DFT results

Crystal; Symmetry; Case; Functional; Result
orthorhombic Li2Rb2S4Zr; C222, no. 21; -; PBEsol; lowest optical phonon frequency at Γ (imaginary shown as negative) 24.34 cm^-1
Zn4SSePo2; I-42m; +1% uniaxial strain along [110]; r2SCAN; "energy difference ΔE with respect to the unstrained lattice 0.520 meV/atom; σ (uniaxial, tension positive) 0.689 GPa"
cubic BiLi3O4; I-43m, no. 217; -; r2SCAN; median optical transition energy E_med 7.401 eV
orthorhombic Ag2CdCs2MgS4; C222, no. 21; -; PBEsol; CBM effective mass 0.45 m₀